First-principles data

| Crystal | Space group | System | Functional | Remark | Result | experiment |
|---|---|---|---|---|---|---|
| RuPtP | F-43m | - | PBEsol | - | density of states within about 0.2 eV of the Fermi energy 0.336 states/eV per atom; average v$_F$ 8.604 10⁵ m/s; Voigt–Reuss–Hill shear modulus 97.68 GPa; E$_{VRH}$ 260.7 GPa; C11 530.8 GPa; C12 127.9 GPa | - |
| Ti4AlSiN2 | P-6m2 | neutral Al vacancy, 32-atom cell | HISS | - | density of states within about 0.4 eV of the Fermi energy 0.378 states/eV per atom | - |
| Sc$_2$Pt$_4$AlSi | #38 | (010) facet, 7.1 Å thick film | PBEsol | - | γ$_{surf}$ 1.96 J m⁻² | - |
| Mg3N2 | R-3c | (11-20) surface, 8.1 Å film | PBEsol | - | computed lowest direct bandgap 0.438 eV | bulk Mg3N2 (anti-bixbyite, Ia-3): band gap 2.8 eV |
| SrPbSe$_2$ | #123 | - | LDA | - | m$_h$* (harmonic average over directions) 0.137 mₑ | - |
| CdZn4O5 | I-4 | - | r²SCAN | - | cell parameter a 7.352 Å; lattice parameter c 4.685 Å; volumetric mass density 5.954 g cm⁻³; average nearest-neighbour interatomic distance 1.998 Å; average distance between Zn and its 4 nearest neighbours 1.979 Å | - |
| stannite Cu$_2$HgSnSe$_4$ | - | platinum-for-copper substitution ($\mathrm{Pt_{Cu}}$), sublattice concentration 1/8 | r²SCAN | - | substitution energy 1.33 eV | - |
| Sr$_2$InGa$_3$O$_8$ | #166 | - | HSE06 | - | computed energy band gap 3.57 eV | - |
| Ge4Si11C | Cm | neutral H interstitial, 32-atom cell | MS0 | - | density of states within about 0.4 eV of the Fermi energy 0.070 states/eV per atom | - |
| SrAu$_3$Si$_2$ | #12 | (100) facet, 21.9 Å thick film | r²SCAN | - | γ$_{surf}$ 0.88 J m⁻² | - |
| IrSnS$_4$ | #10 | atomically thin sheet, 1 monolayer | r2SCAN-L | doubtful: it includes the strain energy of another functional's geometry | ΔE$_f$ -0.41 eV per atom | - |
| Cd$_4$ZnSeTe$_4$ | #119 | (100) facet, 9.0 Å thick film | r²SCAN | - | γ$_{surf}$ 0.28 J m⁻² | - |
| Sc3Pd2 | R-3 | neutral Pd vacancy, 30-atom cell, Sc-rich | PET-OMAD-S (machine-learned potential) | - | defect formation energy 0.59 eV | - |
| Fe3Sn | P63/mmc | Mn substituting for Sn, 1 in 6 | r²SCAN | - | density of states within about 0.4 eV of the Fermi energy 0.542 states/eV per atom; spin polarisation in the vicinity of the Fermi level -35.61 %; total spin moment per cell 49.98 μ_B; maximum site-projected spin moment 3.801 μ_B | - |
| CaPd$_2$NiGa$_4$ | #166 | - | r²SCAN | - | atomic volume 17.0 Å³/atom | - |
| Fe | #191 | (11-20) facet, 7.6 Å thick film | PBEsol | doubtful | total magnetic moment per atom 0.35 μB/atom | - |
| Nb$_3$Mo$_3$CN$_5$ | #156 | neutral nitrogen-site vacancy ($\mathrm{V_{N}}$) (site 5 of 5), 48-atom host supercell, chemical potentials taken from the elemental phases | MS-B86bl | doubtful: it includes the strain energy of another functional's geometry | defect formation energy 1.40 eV | - |
| K2BaSnI6 | R3 | Rb substituting for K (site 1 of 2), 1 in 6 | PBEsol | - | computed width of the largest electronic gap close to E$_F$ 2.829 eV; computed ε(lowest unoccupied) − ε(highest occupied) 2.829 eV | - |
| Zr$_3$PtNi$_2$Zn$_3$ | #189 | - | SevenNet-0 (machine-learned potential) | - | ΔE$_f$ -0.57 eV per atom | - |
| Ta$_5$WRu$_4$ | #123 | (110) facet, 9.0 Å thick film | r²SCAN | - | density of states within about 0.2 eV of the Fermi energy 0.613 states/eV per atom | - |
| Ni3Cu3Sn2 | Pmmm | neutral Ni vacancy (next to 6 Cu, 2 Ni and 4 Sn), 32-atom cell | v2-sregTM | - | density of states within about 0.4 eV of the Fermi energy 0.502 states/eV per atom | - |
| tetragonal Pt$_2$Si | - | zinc-for-platinum substitution ($\mathrm{Zn_{Pt}}$), with 12.5% zinc | HSE06 | - | density of states within about 0.4 eV of the Fermi energy 0.262 states/eV per atom | - |
| BiAs$_3$ | #166 | - | PBEsol | - | density of states within about 0.2 eV of the Fermi energy 0.157 states/eV per atom | - |
| BaMnO$_3$ | #160 | neutral oxygen-site vacancy ($\mathrm{V_{O}}$) (site 1 of 3), 30-atom host supercell, chemical potentials taken from the elemental phases | r²SCAN | - | defect formation energy 3.45 eV | - |